First-principles data

SrCuAs [No. 109] by DFT-HSE06 (remark: doubtful) → calculated band gap 0.7 eV
Zr4WC4 [I4/m] by DFT-PBEsol → bulk modulus 218 GPa
Nb3WPt4Si4 [No. 6] by DFT-r2SCAN → density of states within about 0.4 eV of the Fermi level 0.503 states/eV per atom
BaCoO2H [P4/mmm] by SCAN+rVV10 → magnetic moment 0.4 μB/atom